Task: estimate the SCAN result for PbZn3Se2STe in Cm (remark: doubtful: it includes the strain energy of another functional's geometry).
Answer: formation energy -0.56 eV per atom